DFT results

## PZT 50/50 (R3m, no. 160), cadmium dopant on a titanium site
r2SCAN meta-GGA results
remark: this charge state isn't settled
distance from the Cd atom to its nearest neighbour, O (charge +2): 2.14 Å
displacement of the Cd atom from the lattice site (charge +2): 0.08 Å
distance from the Cd atom to its nearest neighbour, O (charge -2): 2.17 Å
displacement of the Cd atom from the lattice site (charge -2): 0.03 Å

## WO3 (P21/c), Cd on W's site
r2SCAN meta-GGA results
distance from the Cd atom to its nearest neighbour, O (charge +1): 2.14 Å
displacement of the Cd atom from the lattice site (charge +1): 0.34 Å
distance from the Cd atom to its nearest neighbour, O (charge 0): 2.11 Å
displacement of the Cd atom from the lattice site (charge 0): 0.28 Å
distance from the Cd atom to its nearest neighbour, O (charge -4): 2.15 Å
displacement of the Cd atom from the lattice site (charge -4): 0.12 Å